Calculated properties

crystal	space group	theory	vibrational free energy (50 K) [meV/atom]	vibrational free energy (100 K) [meV/atom]	vibrational free energy (200 K) [meV/atom]	vibrational free energy (298 K) [meV/atom]	vibrational free energy (600 K) [meV/atom]	vibrational free energy (1000 K) [meV/atom]
Sb2SnTe4	R-3m	r²SCAN+rVV10	14	5	-29	-74	-258	-563